crystal, space group, functional, bulk modulus [GPa]
CNTiW, "R3m, #160", PET-OMAD-S (machine-learned potential), 292
ordered In0.5Al0.5P0.75Sb0.25, "Pm, #6", LDA, 68
Cd3Hg4S4Se3, R3m, Stillinger-Weber (force field), 59
O3ZnZr, "R3c, #161", SevenNet-l3i5 (machine-learned potential), 145